{"formula": "reaction Ru(cyclo[C(CHCH3)CHCHCHCH])* → Ru* + cyclo[C(CHCH3)CHCHCHCH]* on Ru/Si-terminated CsCl-type RuSi(110)", "xc": "rev-vdW-DF2", "Ru–C distance in the transition state, breaking bond [Å]": 2.86, "imaginary frequency of the transition state (magnitude, rigid slab) [cm⁻¹]": 40, "net QTAIM charge on the adsorbate in the transition state [e]": -0.93, "ΔZPE‡ (forward) [eV]": -0.08}